Calculated properties

At the DFT (PBEsol) level, Zn₂C₃ (C2/m) shows a hole mass (harmonic mean over directions) of 0.514 m_e.